DFT-HSE06 gives an O vacancy with 2 neighboring O replaced by 2 N, near the a-HfO$_2$/a-In$_2$O$_3$ interface (1.3 Å from interface 1 on the amorphous In$_2$O$_3$ side) (remark: one site in one model; a nearby site is lower; a lower state of another sort isn't counted; a lower structure may be missing; not checked against measurements) a passivation reaction energy (negative if exothermic) exchanging atoms with N$_2$ molecules and O$_2$ molecules, Fermi level at mid-gap of amorphous In$_2$O$_3$ of 7.80 eV.